Computed values

corundum-type Ga₂O₃, O vacancy, charge +2, no free-carrier scattering, 1e20 defects/cm³, averaged over directions by r2SCAN + T-matrix and Boltzmann transport (remark: this method missed its lab check on dopants that give free carriers; the defect's scattering is probably a little low; the change in the bonds probably reaches beyond the atoms calculated; a lower structure may have been missed; this charge state may not be the stable one) → reduction in lattice thermal conductivity at room temperature 14 %, increase in thermal resistivity at room temperature 10 m K/kW
alpha-Al₂O₃, gold atom occupying an aluminum lattice site, charge +2, no free-carrier scattering, 1e20 defects/cm³, averaged over directions by r2SCAN + T-matrix and Boltzmann transport (remark: this method missed its lab check on dopants that give free carriers; the defect's scattering is probably a little low; may not be converged in the phonon mesh) → reduction in lattice thermal conductivity at room temperature 37 %, increase in thermal resistivity at room temperature 15 m K/kW
cubic BAs (space group F4̄3m), hafnium atom occupying a boron lattice site, charge +1, Hf relaxed off the site, no free-carrier scattering, 1e20 defects/cm³ by PBEsol (partly with r2SCAN force constants) + T-matrix and Boltzmann transport (remark: the same calculation in r2SCAN missed its lab check on dopants that give free carriers; from a small supercell, whose images affect the defect strongly) → reduction in lattice thermal conductivity at room temperature 93 %, increase in thermal resistivity at room temperature 11 m K/kW
3C-SiC (space group F-43m), W on Si's site, charge +2, no free-carrier scattering, 1e20 defects/cm³ by PBEsol (partly with r2SCAN force constants) + T-matrix and Boltzmann transport (remark: the same calculation in r2SCAN missed its lab check on dopants that give free carriers; the defect's scattering is probably a little low; from a small supercell, whose images affect the defect strongly) → reduction in lattice thermal conductivity at room temperature 70 %, increase in thermal resistivity at room temperature 4.9 m K/kW
diamond (C), interstitial oxygen atom, neutral, 1e20 defects/cm³ by PBEsol (partly with r2SCAN force constants) + T-matrix and Boltzmann transport (remark: the same calculation in r2SCAN missed its lab check; from a small supercell, whose images affect the defect strongly) → reduction in lattice thermal conductivity at room temperature 57 %, increase in thermal resistivity at room temperature 0.57 m K/kW
Si, substitutional nitrogen impurity, charge -1, N relaxed off the site, no free-carrier scattering, 1e20 defects/cm³ by r2SCAN + T-matrix and Boltzmann transport (remark: this method missed its lab check on dopants that give free carriers) → reduction in lattice thermal conductivity at room temperature 57 %, increase in thermal resistivity at room temperature 8.1 m K/kW
BN (space group F-43m), Sb on B's site, neutral, 1e20 defects/cm³ by r2SCAN + T-matrix and Boltzmann transport (remark: this method missed its lab check) → reduction in lattice thermal conductivity at room temperature 75 %, increase in thermal resistivity at room temperature 3.6 m K/kW
AlN, platinum atom occupying an aluminum lattice site, neutral, 3 unpaired electrons, 1e20 defects/cm³, averaged over directions by HSE06 (partly with r2SCAN force constants) + T-matrix and Boltzmann transport (remark: the same calculation in r2SCAN missed its lab check; leaves out scattering by the defect's spin or reorientation) → reduction in lattice thermal conductivity at room temperature 64 %, increase in thermal resistivity at room temperature 5.3 m K/kW
ZnInGaO₄ (space group R3m), O vacancy, ordered model, (1 Ga + 3 In)-coordinated O site, neutral, 1e20 defects/cm³, averaged over directions by HSE06 (partly with r2SCAN force constants) + T-matrix and Boltzmann transport (remark: the same calculation in r2SCAN missed its lab check; the real, disordered material conducts heat much less well; probably a little high, from the phonon mesh; a lower structure may have been missed; this charge state may not be the stable one) → reduction in lattice thermal conductivity at room temperature 28 %, increase in thermal resistivity at room temperature 15 m K/kW
MgO (space group Fm-3m), Gd on Mg's site, charge +1, no free-carrier scattering, 1e20 defects/cm³ by PBEsol (partly with r2SCAN force constants) + T-matrix and Boltzmann transport (remark: the same calculation in r2SCAN missed its lab check on dopants that give free carriers; the defect's scattering is probably a little low) → reduction in lattice thermal conductivity at room temperature 34 %, increase in thermal resistivity at room temperature 9.5 m K/kW
bixbyite In₂O₃ (space group Ia3̄), tin atom occupying an indium lattice site, S6-symmetric In site, charge +1, no free-carrier scattering, 1e20 defects/cm³ by PBEsol (partly with r2SCAN force constants) + T-matrix and Boltzmann transport (remark: the same calculation in r2SCAN missed its lab check on dopants that give free carriers; the defect's scattering is probably a little low) → reduction in lattice thermal conductivity at room temperature 1.4 %, increase in thermal resistivity at room temperature 1.1 m K/kW
GaAs, phosphorus atom occupying a gallium lattice site, charge +1, 1 unpaired electron, no free-carrier scattering, 1e20 defects/cm³ by PBEsol (partly with r2SCAN force constants) + T-matrix and Boltzmann transport (remark: the same calculation in r2SCAN missed its lab check on dopants that give free carriers; the defect's scattering is probably a little low; leaves out scattering by the defect's spin or reorientation; from a small supercell, whose images affect the defect strongly) → reduction in lattice thermal conductivity at room temperature 48 %, increase in thermal resistivity at room temperature 25 m K/kW
zinc blende Ge₀.₅Si₀.₅ (space group F4̄3m), beryllium atom occupying a silicon lattice site, ordered model, charge -2, no free-carrier scattering, 1e20 defects/cm³ by r2SCAN + T-matrix and Boltzmann transport (remark: this method missed its lab check on dopants that give free carriers; the change in the bonds probably reaches beyond the atoms calculated; the real, disordered material conducts heat much less well) → reduction in lattice thermal conductivity at room temperature 24 %, increase in thermal resistivity at room temperature 2.4 m K/kW
wurtzite BeO, boron atom occupying a beryllium lattice site, charge -1, B relaxed off the site, no free-carrier scattering, 1e20 defects/cm³, averaged over directions by HSE06 (partly with r2SCAN force constants) + T-matrix and Boltzmann transport (remark: the same calculation in r2SCAN missed its lab check on dopants that give free carriers; the defect's scattering is probably a little low) → reduction in lattice thermal conductivity at room temperature 62 %, increase in thermal resistivity at room temperature 4.3 m K/kW
β-Si₃N₄ (space group P6₃/m), aluminum atom occupying a silicon lattice site, charge -1, no free-carrier scattering, 1e20 defects/cm³, averaged over directions by PBEsol (partly with r2SCAN force constants) + T-matrix and Boltzmann transport (remark: the same calculation in r2SCAN missed its lab check on dopants that give free carriers; the defect's scattering is probably a little low; this method makes the pure crystal's conductivity far too high; a defect's relative effect may be much too large) → reduction in lattice thermal conductivity at room temperature 20 %
GaN, tungsten atom occupying a gallium lattice site, charge +3, no free-carrier scattering, 1e20 defects/cm³, averaged over directions by HSE06 (partly with r2SCAN force constants) + T-matrix and Boltzmann transport (remark: the same calculation in r2SCAN missed its lab check on dopants that give free carriers; the defect's scattering is probably a little low; from a small supercell, whose images affect the defect strongly) → reduction in lattice thermal conductivity at room temperature 62 %, increase in thermal resistivity at room temperature 6.9 m K/kW
wurtzite ZnO (space group P63mc), C on Zn's site, charge +2, C relaxed off the site, no free-carrier scattering, 1e20 defects/cm³, averaged over directions by r2SCAN + T-matrix and Boltzmann transport (remark: this method missed its lab check on dopants that give free carriers; the defect's scattering is probably a little low; rough, as an atom is too loosely held to be harmonic) → reduction in lattice thermal conductivity at room temperature 67 %, increase in thermal resistivity at room temperature 42 m K/kW
GaP, silicon atom occupying a phosphorus lattice site, charge -1, no free-carrier scattering, 1e20 defects/cm³ by PBEsol (partly with r2SCAN force constants) + T-matrix and Boltzmann transport (remark: the same calculation in r2SCAN missed its lab check on dopants that give free carriers; the defect's scattering is probably a little low) → reduction in lattice thermal conductivity at room temperature 17 %, increase in thermal resistivity at room temperature 2.2 m K/kW
zinc-blende InAs (space group F-43m), interstitial Cu, charge +1, no free-carrier scattering, 1e20 defects/cm³ by r2SCAN + T-matrix and Boltzmann transport (remark: this method missed its lab check on dopants that give free carriers; the defect's scattering is probably a little low; the host's gap nearly or wholly closes in this functional) → reduction in lattice thermal conductivity at room temperature 36 %, increase in thermal resistivity at room temperature 24 m K/kW
monoclinic HfO₂, carbon atom occupying an oxygen lattice site, threefold O site, charge -2, no free-carrier scattering, 1e20 defects/cm³, averaged over directions by r2SCAN + T-matrix and Boltzmann transport (remark: this method missed its lab check on dopants that give free carriers; the defect's scattering is probably a little low; the host's anharmonic force constants fit less well than usual) → reduction in lattice thermal conductivity at room temperature 15 %, increase in thermal resistivity at room temperature 13 m K/kW